Computed values

formula  case  method  remark  energy of the substitutional Y above the most stable state of Y there [eV]  energy of the pair of substitutional Y and a vacancy on Rh sites above the most stable state of Y there [eV]
Y diffusion along the coincidence interface of Rh(111) with Al-terminated α-Al2O3(0001)  matched at 3:1 surface cells, rotated by 30°, Al2O3 strained by -2.2% and -2.2%  r2SCAN  this method missed its lab check; an idealized interface; the cell's two interfaces act on each other across the thin layer  0.10  0.00